Calculated properties

We ran r2SCAN+rVV10 on a surface As atom (bonded to H and 3 Ga; 0.4 Å below the adsorbate-free surface's top heavy atom) beside the adsorbed product of the step H2O → OH* + H* (H2O dissociates at a bond to H) on clean GaAs(110) (coverage 0.74 per nm²) (remark: the product may have lower forms) and found that its r(As-H) is 1.51 Å, its min. As-Ga bond distance is 2.43 Å and its maximum bond distance r_max(As–Ga) is 2.57 Å.
When an As atom (bonded to 3 H, and to Co of the surface) of intact adsorbed AsH3 on adsorbate-free Co (0001) facet (coverage 1.19 per nm²) is calculated with r2SCAN+rVV10 (remark: at best metastable, as a reacted form is lower), the r(As-H) is 1.51 Å, the As–Co(surf) bond length is 2.31 Å and the vertical offset Δz from the highest non-H atom of the pre-adsorption surface is 2.4 Å.